DFT results

SrBiAsO5 (space group P-1), Cl_O (site 5 of 5), on 1 of 30 sublattice sites / mBJ / calculated ε(lowest unoccupied) − ε(highest occupied) 2.073 eV
SrPtGa3 (space group Cmcm), (100) surface, 6.3 Å film / GAM / N(E) within ~0.2 eV of EF 0.435 states/eV per atom
VIn4 (space group Im-3m) / DFT (r2SCAN) / calculated Eg 0.00 eV
CaCo6As4 (space group P-6m2), Ni_Co (11-fold site), on 1 of 18 sublattice sites / DFT (r2SCAN) / energy of substitution -0.27 eV
Ta3O7F (space group Cmmm), (010) surface, 16.0 Å film / r2SCAN+D3(BJ) / CBM depth below vacuum 3.03 eV
CsRbTlBi (space group Imm2), (010) surface, 9.4 Å film / hybrid DFT (HSE06) (remark: doubtful: it includes the strain energy of another functional's geometry) / E_surf 0.19 J m⁻²
SbAsTe3 (space group Pnma), Cl_Te (next to 1 As and 2 Sb), on 1 of 24 sublattice sites / rVV10 (remark: doubtful) / energy of substitution -0.76 eV
ZrW2O8 (space group Pmn2_1), La_Zr, on 1 of 4 sublattice sites / HLE16 / total spin moment per cell 1.002 μB / max. atomic spin moment ms 0.275 μB
L12 Fe3Pt, Cu_Fe, on 1 of 24 sublattice sites / hybrid DFT (HSE06) (remark: doubtful: the cell isn't fully relaxed) / N(E) within ~0.4 eV of EF 0.396 states/eV per atom / degree of spin polarisation around EF -52.49 % / total spin moment per cell 75.54 μB / max. atomic spin moment ms 3.463 μB
Rh2PtIn (space group I4/mmm), (100) surface plane, 4.0 Å slab / DFT (r2SCAN) / E_surf 1.72 J m⁻²
CuSbSe (space group Pnma), (010) surface plane, 4.1 Å slab / DFT (r2SCAN) / mean distance to the closest neighbouring atom 2.410 angstrom / z_max − z_min of the slab's atomic positions 2.430 angstrom / shortest interatomic distance d_min 2.306 angstrom
SrMgIn3 (space group I-4m2), (100) surface plane, 9.3 Å slab / hybrid DFT (HSE06) (remark: doubtful: it includes the strain energy of another functional's geometry) / E_surf 0.72 J m⁻²